Simulation summary

| Crystal | Symmetry | Theory | Remark | ΔE_mix vs. Fm-3m Al and Fm-3m Ga [meV atom⁻¹] |
|---|---|---|---|---|
| ordered Al0.5Ga0.5 | P4/mmm | rVV10 | doubtful: it includes the strain energy of another functional's geometry | 61.58 |